{"formula": "hydroxylated monoclinic HfO2(001) with 7.6×10¹⁴ bridging OH/cm², after adsorbing 5.7×10¹⁴ HCl/cm²", "case": "1.05 nm² surface cell", "xc": "r²SCAN+rVV10", "remark": "a rebuilt layer, which a real surface needn't reach", "mean Bader charge of added H bonded to 1 O [e]": 0.63, "d(H-O), mean for added H bonded to 1 O [Å]": 0.975}
{"formula": "reaction cyclo[C(CH2CH3)(O)CHCHCHCHCH]* → PhEt* + O* on Ru(0001)", "case": "PhEt: ethylbenzene", "xc": "r²SCAN+rVV10//rev-vdW-DF2", "remark": "not checked against measurements", "reaction energy for separately adsorbed reactants and products [eV]": -1.53}
{"formula": "AlCl3 adsorbed on hydroxylated bixbyite In2O3(111), with 3.4 bridging OH per nm²", "case": "coverage 0.56 per nm², intact", "xc": "HSE06-D3//r²SCAN+rVV10", "remark": "not checked against measurements; counts from the monomer, though the vapour can be largely dimers; at best metastable, as a reacted form is lower in r2SCAN+rVV10", "energy of adsorption, negative when adsorption is favorable [eV]": -3.43}
{"formula": "VSi2", "sg": "P6222", "case": "free-standing 0.48 nm diameter [0001] nanowire, 9 atoms per repeat, as V3Si6", "xc": "PBEsol on rescaled r²SCAN geometries", "remark": "not checked against measurements; partly reconstructed from the ideal cut", "energy ΔE above the bulk crystalline phase (T = 0 K) [eV/atom]": 1.522, "excess energy per unit nominal surface area at 0 K [J/m²]": 2.33}
{"formula": "surface dissociation step SiF4* + * → SiF3* + F* on Ni/Si-terminated NiSi(111)", "xc": "harmonic transition-state theory on optB88-vdW//rev-vdW-DF2", "remark": "the same calculation in rev-vdW-DF2 missed its lab check on barriers", "log10(k_1/s⁻¹), forward step, T = 200 °C": 4.4, "log10(k_1/s⁻¹), forward step, T = 300 °C": 5.7, "log10(k_1/s⁻¹), forward step, T = 400 °C": 6.6, "lg(k_rev/s⁻¹) at 300 °C, site-normalised, unit coverages": -3.1, "log10 of the reactive sticking coefficient at 300 °C": -6.8}
{"formula": "the aqueous cleavage of the Si-O bond of Si(OSiH3)2(OCH3)-OSiH3 (a cluster model of SiO2) by water", "case": "3 further explicit waters, in pure water, associative path", "xc": "ωB97M-V/SMD//B3LYP-D4", "remark": "this method missed its lab check; the change with temperature is unreliable", "ΔG‡ at 80 °C (maximum rise in G from the reactants or any prior minimum) [kJ/mol]": 95.7, "log10 of the pseudo-first-order Eyring rate constant per bond in s⁻¹ at 80 °C in pure water": -1.3, "ΔG‡ at 160 °C (maximum rise in G from the reactants or any prior minimum) [kJ/mol]": 112.2, "log10 of the pseudo-first-order Eyring rate constant per bond in s⁻¹ at 160 °C in pure water": -0.6}
{"formula": "densified SiO2 glass", "case": "one NO molecule, at the bottleneck of one simulation cell, within a ring of 9 Si and 9 O, centered 2.04 Å from the nearest atom of the unperturbed glass, shortest contact N···O 2.23 Å", "xc": "r²SCAN on r²SCAN+rVV10 geometries", "remark": "not checked against measurements; the glass is a bond-switching model; the search can miss sites where the gas takes an electron or reacts", "permeation barrier (highest point on the lowest-barrier path through the glass, relative to the free gas) [eV]": 1.79, "energy barrier for diffusion along the easiest path through the glass (highest point minus lowest-energy site) [eV]": 1.70}
{"formula": "dicobalt hexacarbonyl tert-butylacetylene adsorbed on bare CoSi2(111), ending in a Si-Co-Si trilayer", "case": "coverage 0.91 per nm², intact", "xc": "r²SCAN+rVV10", "minimum non-bonding separation of adsorbate H from surface Si [Å]": 2.77, "largest Co-C bond length change, adsorbed minus free molecule [Å]": 0.011, "largest change in d(Co–Co) from the free to the adsorbed molecule [Å]": 0.010}